Calculated properties

| Formula | Case | Theory | Remark | Quadrupole coupling C_Q of ¹⁷O [MHz] |
|---|---|---|---|---|
| amorphous InGaZnO₄ generated with a cooling rate of 270 K/ps | O atom (bonded to 3 In and 1 Zn; 3.43 Å from the defect) at an O vacancy holding one H (charge +1; as H on metal; the missing O was bonded to 1 In and 3 Zn; nearest metals Zn at 1.9 Å, Zn at 2.3 Å, In at 2.6 Å, Zn at 2.9 Å and Ga at 3.2 Å) | HSE06 on r2SCAN geometries | such values missed their lab check; a learned potential made the glass; includes a lasting rearrangement of the glass | 3.23 |